Calculated properties

crystal	space group	method	result
orthorhombic La$_2$Co$_5$B$_4$	Fmmm	r2SCAN	nearest-neighbour bond length d(Co–B) 2.01 angstrom; nearest-neighbour bond length d(La–B) 2.91 angstrom
orthorhombic PtSb$_2$	Pnnm	r2SCAN	nearest-neighbour bond length d(Pt–Sb) 2.67 angstrom
tetragonal ZrTi$_3$Fe$_2$	P4/mmm	r2SCAN	nearest-neighbour bond length d(Ti–Fe) 2.56 angstrom; shortest Zr–Zr distance 3.04 angstrom
tetragonal FrMgP	P4/nmm	r²SCAN+rVV10	nearest-neighbour bond length d(Mg–P) 2.63 angstrom; nearest-neighbour bond length d(Fr–P) 3.63 angstrom
orthorhombic MgZrO$_3$	Pnma	r2SCAN	nearest-neighbour bond length d(Mg–O) 2.03 angstrom; nearest-neighbour bond length d(Zr–O) 2.08 angstrom
tetragonal LiPd$_6$Bi	P4/mmm	r2SCAN	shortest Pd–Pd distance 2.73 angstrom; nearest-neighbour bond length d(Li–Pd) 2.79 angstrom; nearest-neighbour bond length d(Pd–Bi) 2.80 angstrom
tetragonal GdSb$_2$O$_4$I	P4/mmm	r2SCAN	nearest-neighbour bond length d(Sb–O) 2.17 angstrom; nearest-neighbour bond length d(Gd–O) 2.40 angstrom; nearest-neighbour bond length d(Sb–I) 3.58 angstrom
trigonal KLiPuBr$_6$	P$\bar{3}$1c	r²SCAN+rVV10	nearest-neighbour bond length d(Li–Br) 2.73 angstrom; nearest-neighbour bond length d(Pu–Br) 2.76 angstrom; nearest-neighbour bond length d(K–Br) 3.21 angstrom